Simulation summary

polar orthorhombic (Pca21) Hf0.5Zr0.5O2 with Al on 3.12% of the cation sites and P on 3.12% of the cation sites (stress-free, one quasi-random Hf15Zr15AlPO64 cell) was studied in r2SCAN (remark: not checked against measurements), where its average high-frequency dielectric constant ε_∞ equals 4.73. Within HSE06, Tb-doped polar orthorhombic HfO2 (Pca2₁) with Tb on 6.25% of cation sites and charge-compensating vacancies on 1.56% of O sites (fully relaxed Hf30Tb2O63 supercell, one special quasi-random structure) (remark: not checked against measurements) is found to have an average high-frequency dielectric constant ε_∞ of 4.37. Within PBEsol, Ge-Ce co-doped m-Hf0.5Zr0.5O2 (P21/c), 3.12 cat% Ge and 3.12 cat% Ce (fully relaxed Hf15Zr15GeCeO64 supercell, one special quasi-random structure) (remark: not checked against measurements) is found to have an average high-frequency dielectric constant ε_∞ of 5.19. Sc-P co-doped m-Hf0.5Zr0.5O2 (P21/c), 6.25 cat% Sc and 6.25 cat% P (fully relaxed Hf14Zr14Sc2P2O64 supercell, one special quasi-random structure) was studied in PBEsol (remark: not checked against measurements), where its average high-frequency dielectric constant ε_∞ equals 4.94. tetragonal (P42/nmc) Hf0.75Zr0.25O2 with Ge on 3.12% of the cation sites (stress-free, one quasi-random Hf23Zr8GeO64 cell) was studied in LDA (remark: not checked against measurements), where its average high-frequency dielectric constant ε_∞ equals 5.29. Within PBEsol, monoclinic (P21/c) HfO2 with Se on 1.56% of the anion sites (stress-free, Hf32O63Se cell) (remark: not checked against measurements) is found to have an average high-frequency dielectric constant ε_∞ of 5.12. Within r2SCAN+rVV10, Ge+Ce co-substituted ZrO2 with the tetragonal P42/nmc structure (cation-site fractions: 3.12% Ge, 3.12% Ce) (fully relaxed Zr30GeCeO64 supercell, one special quasi-random structure) (remark: not checked against measurements) is found to have an average high-frequency dielectric constant ε_∞ of 5.14. Within HSE06, Al-V co-doped m-Hf0.5Zr0.5O2 (P21/c), 9.38 cat% Al and 9.38 cat% V (fully relaxed Hf13Zr13Al3V3O64 supercell, one special quasi-random structure) (remark: not checked against measurements) is found to have an average high-frequency dielectric constant ε_∞ of 4.46.